DFT results

According to rev-vdW-DF2, the reaction CHOH* → HCO* + H* on Si-terminated hexagonal MoSi2(10-11) (remark: this method missed its lab check) has an energy barrier for the surface reaction from the adsorbed initial state of 0.69 eV.
At the optB88-vdW//rev-vdW-DF2 level, the reaction CH3NH* → CH3* + NH* on Ni/Si-terminated NiSi(010) (axes b < a < c) (remark: the same calculation in rev-vdW-DF2 missed its lab check) shows an energy barrier for the surface reaction from the adsorbed initial state of 1.86 eV.
At the optB88-vdW//rev-vdW-DF2 level, the reaction SiC* → C* + Si* on Al/Ir-terminated IrAl(110) (remark: the same calculation in rev-vdW-DF2 missed its lab check) shows an energy barrier for the surface reaction from the adsorbed initial state of 0.55 eV.
According to rev-vdW-DF2, *AlHI → *AlH + *I on the Al/Rh-terminated RhAl(110) facet (remark: this method missed its lab check; a bond is so stretched that an adsorbate may be little more than its pieces) has an energy barrier for the surface reaction from the adsorbed initial state of 0.50 eV.
According to rev-vdW-DF2, the splitting of surface-bound AlI into adsorbed aluminum and iodine atoms on Mo(111) (remark: this method missed its lab check; the saddle is mainly another motion than the bond's breaking) has an energy barrier for the surface reaction from the adsorbed initial state of 0.05 eV and an ETS relative to the gas-phase reactant of -3.79 eV.
According to optB88-vdW//rev-vdW-DF2, the elementary step Al(CH3)Cl2* + * → Al(CH3)Cl* + Cl* on RuAl(100) with Al termination (remark: the same calculation in rev-vdW-DF2 missed its lab check) has an energy barrier for the surface reaction from the adsorbed initial state of 0.50 eV and an ETS relative to the gas-phase reactant of -1.75 eV.
According to r2SCAN+rVV10//rev-vdW-DF2, Ru(CO)3* dissociation into Ru(CO)2* and CO* on Ru(10-11) (remark: the same calculation in rev-vdW-DF2 missed its lab check; a ligand is bound by another atom than usual; the barrier may be too low, as DFT didn't follow the whole path; an earlier saddle may be higher) has an energy barrier for the surface reaction from the adsorbed initial state of 0.02 eV.
At the optB88-vdW//rev-vdW-DF2 level, the reaction Ir(EtCp)(cod)* → Ir(cyclo[CCH2CH2CHCHCH2CH2CH])(EtCp)* + H* on Si-terminated IrSi(011) (axes b < a < c) (cod: 1,5-cyclooctadiene) (remark: the same calculation in rev-vdW-DF2 missed its lab check; the barrier may be too low, as DFT didn't follow the whole path; the barrier may be far too high, as the path may not begin at the reactant's lowest pose) shows an energy barrier for the surface reaction from the adsorbed initial state of 0.37 eV and an ETS relative to the gas-phase reactant of -1.13 eV.